Crystal, Space group, Functional, Remark, E_f [eV/atom]
Hg3STe2, "Imm2, no. 44", MS1, -, -0.19
Hg4CdS5, I-4m2, r²SCAN, -, -0.31
Mg4Sn3GeSb8, "P1, no. 1", SOGGA, -, -0.02
inverse Heusler Fe2CoGa, -, HSE, -, -0.13
VRuAuZn, F-43m, GGA-PBEsol, -, 0.01
Sn2TiSe6, C2/m, DFT-LDA, doubtful: it includes the strain energy of another functional's geometry, -0.50
Pb2FeO2F2, "I4/mmm, no. 139", r²SCAN, -, -1.72
intermetallic Sc4PdAg, "Cmmm, no. 65", r²SCAN, -, -0.35
CdAlPSe, "R3m, no. 160", DFT-LDA, -, -0.54
Zr2GeTiO8, "I-4, no. 82", N12, -, -2.91
intermetallic Zr6Ag3AlIn2, "Cmmm, no. 65", r²SCAN, -, -0.24
cesium strontium cadmium sulfide Cs2SrCd2S4, "C2/m, no. 12", DFT-LDA, doubtful: it includes the strain energy of another functional's geometry, -1.28
intermetallic Sc6Ni2RuIr3, "C2/m, no. 12", GGA-PBEsol, doubtful: it relaxed to a cell whose proportions differ from the given one's by over 8%, -0.79
Sc2Se3, R-3c, SCAN+rVV10, doubtful: it includes the strain energy of another functional's geometry, -1.90
Ge2Al3GaO8, "P1, no. 1", MACE-MPA-0 (machine-learned potential), -, -2.38
intermetallic YAgIn5, "P4/mmm, no. 123", HSE, -, -0.28
HfSSe, "P-3m1, no. 164", RPA@r2SCAN, -, -1.66
intermetallic VIr2Ni2, "C2/m, no. 12", PET-OMat-S (machine-learned potential), -, -0.26
potassium silver aluminum sulfide KAgAl2S4, "I-42m, no. 121", GGA-PBEsol, -, -0.90
TiIrRhSn, I-4m2, HSE, -, -0.90
ZrSn2S5Se, "P3m1, no. 156", r2SCAN+rVV10, -, -0.99
NaAuGeSe2, P2/c, GGA-PBEsol, -, -0.37
intermetallic Sc6NiRu2Ir3, "C2/m, no. 12", DFT-LDA, doubtful: it includes the strain energy of another functional's geometry, -0.82
ScIn3O6, P-6m2, SevenNet-l3i5 (machine-learned potential), -, -1.99